DFT results

HSE06 hybrid DFT run on diamond cubic Si (Fd-3m), Pt on Si's site next to S on Si's site finished: complex binding energy (p-type limit, E_F = E_v, > 0 is attractive) = 0.84 eV, complex binding energy (E_F = E_v + E_g/2, > 0 is attractive) = 1.53 eV, complex binding energy (n-type limit, E_F = E_c, > 0 is attractive) = 1.68 eV, complex binding energy (neutral defects, > 0 is attractive) = 1.75 eV
HSE06 hybrid DFT run on CaSe₂O₅ (Pbca, orthorhombic), N_O, site 8c at 0.24 0.13 0.77 finished: acceptor ionization energy (0/-) = 1.74 eV, acceptor level (0/-) below E_c = 3.16 eV
HSE06 hybrid DFT run on Cu₂HgO₄ (001) surface (I4₁/amd, tetragonal), top layer a half-occupied layer of Hg, then 2 O, from the bulk band edges finished: E_vac − E_CBM = 4.6 eV
HSE06 hybrid DFT run on ordered Hf₀.₅Zr₀.₅O₂ (Pc, monoclinic), Al_Zr-Al_Hf complex, an ordered alloy (remark: the host may rearrange around Al_Hf–Al_Zr(0)) finished: complex binding energy (neutral defects, > 0 is attractive) = 1.13 eV
r2SCAN+U run on MnSnVF₆ (101̄0) surface (P3̄1c, trigonal), top layer a half-occupied layer of Sn₂F₄, then MnV finished: surface energy = 0.5 J/m²
HSE06 hybrid DFT run on InAl₂P₃ (010) surface (Cc, monoclinic), top layer InAlP, then P, from the bulk band edges finished: ionization energy = 6.0 eV
r2SCAN meta-GGA run on PuRuB₂ (100) surface (Pnma, orthorhombic), top layer Ru, then 2 B finished: work function φ = 3.8 eV
HSE06 on a learned potential's paths run on Bi2S3 (C2/m), S migration by the vacancy mechanism, charge: -2, path: the easiest finished: diffusion energy barrier = 1.02 eV
r2SCAN meta-GGA run on tetragonal SrSnO3 (I4/mcm), neutral O vacancy, site 8h at 0.2 0.7 0, O-rich (remark: Another defect let the crystal relax to a form that is 4 meV per atom lower, so the crystal is unstable at 0 K, and these numbers are for the undistorted form) finished: unrelaxed formation energy E_f = 4.84 eV, total moment difference (final − initial) = 0.0 μB
DD-RSH-CAM run on Ca₂HfZrO₆ (P2₁/c, monoclinic), Li_Ca finished: acceptor ionization energy (0/-) = 1.84 eV, acceptor level (0/-) below E_c = 5.41 eV
r2SCAN meta-GGA run on Sr₃SiO₅ (100) surface (P4/ncc, tetragonal), top layer Sr, then O, from the bulk band edges finished: ionization energy = 3.7 eV
r2SCAN+rVV10 run on Pb₂O₃ (R3̄, rhombohedral), self-localized electron finished: energy gain upon self-trapping = 0.10 eV, level depth from the CBM (E_CBM − E) = 0.95 eV, lattice distortion energy = 0.85 eV, hopping energy barrier E_hop = 0.10 eV